Computed values

formula & method & Si-F distance (reacting bond in the first reactant) [Å] & Si-F Mayer bond order (reacting bond in the first reactant) & Hirshfeld charge on the Si in the first reactant [e] & H-H distance (reacting bond in the second reactant) [Å] & H-H Mayer bond order (reacting bond in the second reactant) \\
\hline
gas-phase reaction SiHF$_{3}$ + H$_{2}$ → SiH$_{2}$F$_{2}$ + HF & ωB97X-D3(BJ) & 1.58 & 1.16 & 0.61 & 0.76 & 1.00 \\